crystal, symmetry, case, method, result
La2IrGa, P21/m, -, "r2SCAN, from the Fermi surface", average Drude plasma frequency 3.20 eV
Ba6PtCu, R-3, (0001) surface plane, r2SCAN, specific surface energy 0.39 J/m²
K2BaCdP2, Pmc2_1, -, TASK, computed energy band gap 1.52 eV
Rh6Sn3B2Bi2, P-62m, (21-31) surface plane, r2SCAN, specific surface energy 1.15 J/m²